Simulation summary

the study of a defect (r2SCAN+rVV10, against HSE06's band edges) gives the Li interstitial in CdHg$_{2}$SeTe$_{2}$ (Cmc2$_{1}$, No. 36) an energy of formation of the defect with the Fermi energy at the gap centre, in the growth limit that favours it of 0.18 eV and an interstitial formation energy at mid-gap (elemental reference) of -1.58 eV. the study of a defect (r2SCAN, against HSE06's band edges) predicts that a Cr-for-Al substitution in B1 AlN has an energy of formation of the defect with the Fermi energy at the gap centre, in the growth limit that favours it of 0.19 eV. the study of a defect (r2SCAN+rVV10, against HSE06's band edges, with one trapped carrier's self-interaction removed) gives a Pb-for-Bi substitution in Bi$_{2}$OSr$_{4}$ (I4mm, No. 107) an energy of formation of the defect with the Fermi energy at the gap centre, in the growth limit that favours it of 0.33 eV. the study of a defect (r2SCAN+rVV10, against HSE06's band edges, with one trapped carrier's self-interaction removed) predicts that Au on Hg's site in cinnabar (HgS) (P3221) has an energy of formation of the defect with the Fermi energy at the gap centre, in the growth limit that favours it of 0.53 eV. the study of a defect (r2SCAN+rVV10, against HSE06's band edges) predicts that a Si-for-Sb substitution in ordered ZnSnSb$_{1.5}$As$_{0.5}$ (C2, No. 5) has an energy of formation of the defect with the Fermi energy at the gap centre, in the growth limit that favours it of 0.65 eV and a defect formation energy E$_{f}$ (most stable site, E$_{F}$ at mid-gap, growth conditions favoring the defect) of 0.65 eV. the study of a defect (r2SCAN, against HSE06's band edges, with one trapped carrier's self-interaction removed) predicts that a Ca-for-Sc substitution in O$_{6}$RhSc$_{3}$ (R-3, No. 148) has an energy of formation of the defect with the Fermi energy at the gap centre, in the growth limit that favours it of 0.42 eV and a defect formation energy E$_{f}$ (most stable site, E$_{F}$ at mid-gap, growth conditions favoring the defect) of 0.42 eV. the study of a defect (r2SCAN, against HSE06's band edges, with one trapped carrier's self-interaction removed) predicts that the Li interstitial in Ga$_{4}$O$_{8}$Ti (C2/m, No. 12) has an energy of formation of the defect with the Fermi energy at the gap centre, in the growth limit that favours it of -0.78 eV and an interstitial formation energy at mid-gap (elemental reference) of -3.12 eV. the study of a defect (r2SCAN+rVV10, against HSE06's band edges) gives a native S interstitial in Hg$_{2}$MgS$_{3}$ (Imm2, No. 44) an energy of formation of the defect with the Fermi energy at the gap centre, in the growth limit that favours it of 1.08 eV and an interstitial formation energy at mid-gap (elemental reference) of 1.06 eV.